Crystal	Case	Theory	Remark	Result
decomposition of molecularly adsorbed CO to surface-bound C and O on the ruthenium (10-15) face with a pre-existing O adlayer of 14.8 atoms/nm²	surface cell area 1.35 nm²	harmonic transition-state theory on optB88-vdW//rev-vdW-DF2	the same calculation in rev-vdW-DF2 missed its lab check on clean surfaces' barriers; the barrier may be too high, as the path starts above the reactants' lowest state; the surface itself rearranges; the layer rearranges into a higher form than its reference, and a lower one may exist; the search may have missed a lower arrangement of the layer	decadic logarithm of the forward rate coefficient in s⁻¹ at 200 °C -21.2; decadic logarithm of the forward rate coefficient in s⁻¹ at 300 °C -15.4; decadic logarithm of the forward rate coefficient in s⁻¹ at 400 °C -11.4; log10 γ (reaction probability per gas-phase collision with the surface, no blocking by the layer, 300 °C) -21.5
Si(CH₃)₂* → SiCH₃* + CH₃* on Mo(110)	-	harmonic transition-state theory on RPBE//rev-vdW-DF2	-	decadic logarithm of the forward rate coefficient in s⁻¹ at 200 °C 9.8; decadic logarithm of the forward rate coefficient in s⁻¹ at 300 °C 10.3; decadic logarithm of the forward rate coefficient in s⁻¹ at 400 °C 10.7; base-10 logarithm of the per-site reverse rate constant in s⁻¹ at 300 °C and unit coverages 2.9